First-principles data

| crystal | symmetry | system | measured | theory | remark | result |
|---|---|---|---|---|---|---|
| Ge3C | P3m1 | at 12 GPa | - | PBE | - | average volume per atom 16.0 Å3/atom |
| Li2WO4 | Fd-3m, cubic | - | Li2WO4 (R-3): formation enthalpy -1603 kJ/mol | r2SCAN | doubtful: it includes the strain energy of another functional's geometry | enthalpy of formation -2.42 eV atom⁻¹ |
| Pb2TeS | R-3m, rhombohedral | on the lattice of In2TeS | - | r2SCAN | - | ⟨dNN⟩ 2.921 angstrom; average nearest-neighbor distance at the 6-coordinate Pb site 2.974 angstrom |
| Hf2ZrSiO8 | P-4m2, tetragonal | - | - | PBEsol | - | enthalpy of formation -3.12 eV atom⁻¹ |